DFT results

When Nb3CrFe8 [R3m] is calculated with r2SCAN, the saturation magnetization is 1.41 T and the spin polarisation P(E<sub>F</sub>) is 18 %.
We ran r2SCAN on Sc<sub>3</sub>ZnGa<sub>3</sub> [C2/m] and found that its saturation magnetization is 0.053 T and its spin polarisation P(E<sub>F</sub>) is 16 %.
When BiAm<sub>3</sub>Sn<sub>4</sub>O<sub>14</sub> [R-3m] is calculated with r2SCAN, the saturation magnetization is 0.71 T.
We ran r2SCAN on Lu<sub>6</sub>RuO<sub>12</sub> [R-3] and found that its saturation magnetization is 0.097 T and its spin polarisation P(E<sub>F</sub>) is 98 %.
When CrSi2-type vanadium digermanide is calculated with r2SCAN, the saturation magnetization is 0.11 T and the spin polarisation P(E<sub>F</sub>) is 34 %.
When Tl<sub>2</sub>Cu<sub>2</sub>PaS<sub>4</sub> [C2/m] is calculated with r2SCAN, the saturation magnetization is 0.056 T and the spin polarisation P(E<sub>F</sub>) is 78 %.
When Rb3BiPu2O9 [P3m1] is calculated with r2SCAN, the saturation magnetization is 0.095 T.
When Cr2 K2 Te6 U1 [C2/m] is calculated with r²SCAN+rVV10, the saturation magnetization is 0.26 T.
When C14H12CoN4O2 [C2/c] is calculated with r²SCAN+rVV10, the saturation magnetization is 0.10 T.
When Ge<sub>2</sub>VO<sub>6</sub> [C2/c] is calculated with r²SCAN+U, the saturation magnetization is 0.10 T.
We ran r²SCAN+U on Sr<sub>6</sub>InCr(BO<sub>3</sub>)<sub>6</sub> [R-3] and found that its saturation magnetization is 0.091 T.
When ZnCrAsO6 [P42nm] is calculated with r²SCAN+U, the saturation magnetization is 0.14 T.
We ran r2SCAN on Co<sub>5</sub>Ir<sub>4</sub> [I4/mmm] and found that its saturation magnetization is 1.22 T and its spin polarisation P(E<sub>F</sub>) is -19 %.
We ran r2SCAN on Cr<sub>3</sub>FeIr<sub>12</sub> [P4/mmm] and found that its saturation magnetization is 0.026 T and its spin polarisation P(E<sub>F</sub>) is 22 %.
We ran r2SCAN on Ce2Pd9Sb3 [Cmcm] and found that its saturation magnetization is 0.00 T and its spin polarisation P(E<sub>F</sub>) is 0.0 %.
When Zr<sub>2</sub>V<sub>2</sub>Co<sub>15</sub> [R-3m] is calculated with r2SCAN, the saturation magnetization is 1.08 T and the spin polarisation P(E<sub>F</sub>) is -49 %.